First-principles data

Formula & Space group & System & Method & Remark & Result & observed \\
\hline
LaScAgGa & F-43m & (110) surface, 7.6 Å film & PBEsol & - & surface energy per unit area 1.01 J m⁻² & - \\
(101̄1) La₆Al₇ surface & R3̄m, no. 166 & 9.9 Å film & r²SCAN+rVV10 & - & surface energy per unit area 1.18 J m⁻² & - \\
CuAsF₅ & C2/c, no. 15 & - & r²SCAN+D4 & not the ground state & enthalpy of formation -2.02 eV/atom & - \\
MnAl & Pm-3m & Re substituting for Mn, 1 in 16 & mBEEF & - & D(E) averaged from about 0.4 eV below to about 0.4 eV above E_F 0.508 states/eV per atom; spin polarization ratio near the Fermi energy -43.60 %; cell spin magnetic moment 49.72 μB; largest on-site spin moment 3.478 μB & - \\
Ba4Sr4Ca5 & I4/m & (101) surface, 11.0 Å film & HSE06 & - & D(E) averaged from about 0.2 eV below to about 0.2 eV above E_F 1.132 states/eV per atom & - \\
(110) SrLaAuGe surface & F4̄3m, no. 216 & 10.6 Å film & WC & doubtful: it includes the strain energy of another functional's geometry & surface energy per unit area 0.84 J m⁻² & - \\
(110) CrB-type YGe surface & - & 11.8 Å film & HSE06 & - & theoretical energy gap 0.00 eV & bulk YGe (Cmcm): band gap = 0 eV (metallic, no gap) \\
Sr₂LaIr₆Si₆ & Fmmm, no. 69 & - & BLYP & doubtful: it includes the strain energy of another functional's geometry & enthalpy of formation -0.85 eV/atom & - \\
(101) Hf₄CoP surface & P4/mcc, no. 124 & 8.1 Å film & r2SCAN & - & work function 3.63 eV & - \\
MgAgInSe3 & Cm & (010) surface, 6.4 Å film & LAK & - & electron affinity 4.00 eV & - \\
CaO₄Cl₂ & - & ultrathin sheet & PBEsol & - & electron affinity 1.96 eV & - \\
ZrMo₃S₈ & P6̄m2, no. 187 & Bi_{Mo} defect (site 2 of 2), 1 in 9 & rev-vdW-DF2 & - & D(E) averaged from about 0.4 eV below to about 0.4 eV above E_F 0.245 states/eV per atom & - \\